Simulation summary

Within optB88-vdW//rev-vdW-DF2, the AlH(CH3)2* + CuCl* → AlH(CH3)2Cl* + Cu* reaction on the θ phase of CuAl2, (101) surface, Al/Cu-terminated (remark: the same calculation in rev-vdW-DF2 missed its lab check; further bonds break past the saddle) is found to have an activation barrier from reactants adsorbed at infinite separation of 0.13 eV.
Within RPBE//rev-vdW-DF2, the reaction NiCp(NO)* + H* → Ni(NO)* + CpH* on Al-terminated Ni2Al3(10-11) (remark: probably too high; only an estimate, as no saddle converged) is found to have an activation barrier from reactants adsorbed at infinite separation of 2.36 eV.
the conversion of adsorbed Rh(CH2CHCH2)3 and adsorbed oxygen into adsorbed Rh(CH2CHCH2)2(CH2CHCH) and adsorbed OH on Rh(111) was studied in r²SCAN+rVV10//rev-vdW-DF2 (remark: the same calculation in rev-vdW-DF2 missed its lab check; a lower path, on which other bonds change too, may exist; the barrier may be far too high, as the path may not begin at the reactant's lowest pose; the slab's lower magnetic state isn't used), where its activation barrier from reactants adsorbed at infinite separation equals 1.44 eV.
the reaction Ir(CH2CHCHCH2)(Cp)* + O* → Ir(cyclo[CCHCHCHCH])(CH2CHCHCH2)* + OH* on Ir(211) precovered with 7.7 O per nm² (1.82 nm² cell) was studied in rev-vdW-DF2 (remark: this method missed its lab check on clean surfaces' barriers), where its activation barrier from reactants adsorbed at infinite separation equals 0.86 eV.
Hf(NH)Cl2* + H* -> Hf(NH)Cl* + HCl* on Hf/N-terminated HfN (100) was studied in rev-vdW-DF2 (remark: this method missed its lab check; the path's real top is probably higher; a lower minimum lies just before the saddle; only an estimate, as no saddle converged; a reactant or product has no intact minimum), where its activation barrier from reactants adsorbed at infinite separation equals 2.84 eV.
the reaction Mo(CH2CHCH2)Cp(CO)2* + H* → MoCp(CO)2* + CH3CHCH2* on Mo(111) was studied in optB88-vdW//rev-vdW-DF2 (remark: the same calculation in rev-vdW-DF2 missed its lab check; the saddle is only one stage's, and another may be higher; the barrier may be far too high, as the path may not begin at the reactant's lowest pose; DFT didn't follow the whole path), where its activation barrier from reactants adsorbed at infinite separation equals 1.19 eV.
the reaction Al(CH3)* + H* → Al* + CH4* on Al-terminated D023-ZrAl3(110) was studied in optB88-vdW//rev-vdW-DF2 (remark: the same calculation in rev-vdW-DF2 missed its lab check), where its activation barrier from reactants adsorbed at infinite separation equals 1.95 eV.
the reaction Si2H6* + Cl* → SiH3SiH2* + HCl* on Si-terminated CoSi2(111) precovered with 9.0 Cl per nm² (1.12 nm² cell) was studied in optB88-vdW//rev-vdW-DF2 (remark: the same calculation in rev-vdW-DF2 missed its lab check on clean surfaces' barriers; the surface itself rearranges; the layer rearranges into a higher form than its reference, and a lower one may exist; the barrier may be too high, as the path starts above the reactants' lowest state; may include a further rebuilding of the surface), where its activation barrier from reactants adsorbed at infinite separation equals 2.74 eV.
Within rev-vdW-DF2, the reaction Ni(dmap)* + H* → Ni* + Hdmap* on Ni/Si-terminated NiSi(010) (axes b < a < c) (Hdmap: 1-dimethylamino-2-propanol, dmap: 1-dimethylamino-2-propoxide) (remark: this method missed its lab check; only an estimate, as no saddle converged) is found to have an activation barrier from reactants adsorbed at infinite separation of 1.77 eV.
Within r²SCAN+rVV10//rev-vdW-DF2, the step in which adsorbed Al(C2H5)2 and adsorbed RuCl2(CO)3 react to give adsorbed Al(C2H5)2Cl and adsorbed RuCl(CO)3 on Al/Ru-terminated RuAl(110) (remark: the same calculation in rev-vdW-DF2 missed its lab check; a much lower path may exist; only an estimate, as no saddle converged; the slab's lower magnetic state isn't used) is found to have an activation barrier from reactants adsorbed at infinite separation of 1.41 eV.
Within rev-vdW-DF2, the reaction Ru(cod)(CO)3* + O* → Ru(cod)(CO)2* + CO2* on Ru(0001) precovered with 7.5 O per nm² (1.59 nm² cell, cod: 1,5-cyclooctadiene) (remark: this method missed its lab check on clean surfaces' barriers; a ligand is bound by another atom than usual; the barrier may be too low, as DFT didn't follow the whole path; DFT didn't follow the whole path) is found to have an activation barrier from reactants adsorbed at infinite separation of 1.92 eV.
Within RPBE//rev-vdW-DF2, Ta(CH3O)4(NH)* + H* → Ta(CH3O)3(NH)* + CH3OH* on the N-terminated ε-TaN(10-11) surface (remark: only an estimate, as no saddle converged) is found to have an activation barrier from reactants adsorbed at infinite separation of 0.81 eV.
MoCl5* + Si* → MoCl4* + SiCl* on tetragonal MoSi2(110) with mixed Mo/Si termination was studied in optB88-vdW//rev-vdW-DF2 (remark: the same calculation in rev-vdW-DF2 missed its lab check), where its activation barrier from reactants adsorbed at infinite separation equals 0.71 eV.
Within rev-vdW-DF2, the reaction IrCl3* + H* → IrCl2* + HCl* on Si-terminated IrSi(011) (axes b < a < c) precovered with 12.7 H per nm² (1.57 nm² cell) (remark: this method missed its lab check on clean surfaces' barriers; it may split as it lands; the layer rearranges into a higher form than its reference, and a lower one may exist; a lower path may have been missed) is found to have an activation barrier from reactants adsorbed at infinite separation of 1.08 eV.
the reaction AlH(CH3)2* + NiCl2* → AlH(CH3)2Cl* + NiCl* on Al-terminated NiAl(100) was studied in optB88-vdW//rev-vdW-DF2 (remark: the same calculation in rev-vdW-DF2 missed its lab check), where its activation barrier from reactants adsorbed at infinite separation equals 0.30 eV.